Simulation summary

* the gas-phase ion-pair formation e⁻ + FeCp(NH2) → Fe(NH2)⁺ + Cp⁻ + e⁻: B2GP-PLYP-D3(BJ)//ωB97X-D3(BJ) (remark: not checked against measurements) thermochemical onset at 0 K 9.01 eV
* the reaction SiF3N(CH3)2* → SiF2N(CH3)2* + F* on Si-terminated C49-TiSi2(021) (axes a < c < b): RPBE//rev-vdW-DF2 (remark: DFT didn't follow the whole path; the reactant is unbound in this method, so this means little) reaction barrier measured from the adsorbed reactant 0.87 eV
* bare a-InGaZnO4 surface, C atom (bonded to 3 H and Si; C-Si 1.85 Å) of intact adsorbed SiMe3(NHSiMe3), at a coverage of 0.86/nm²: r2SCAN ΔSCF on r2SCAN+rVV10 geometries (remark: not checked against measurements; one small patch, and a learned potential made the glass; a bond of the surface opens) core-level C 1s binding-energy shift (relative to C bonded to 3 H and Si in gaseous SiMe3(NHSiMe3)) -0.21 eV, initial-state part of the C 1s shift (relative to C bonded to 3 H and Si in gaseous SiMe3(NHSiMe3)) 1.09 eV, final-state (screening) part of the C 1s shift (relative to C bonded to 3 H and Si in gaseous SiMe3(NHSiMe3)) -1.30 eV
* missing O atom near the interface of amorphous HfO2 with amorphous InGaZn4O7, 1.0 Å into the amorphous HfO2 from interface 1, total charge 0, reaction: the O vacancy + H2 → 2 H on its cations: RPBE (remark: one path at one site in one model; not checked against measurements) ETS − EIS 0.12 eV, reverse energy barrier 1.33 eV, reaction energy -1.20 eV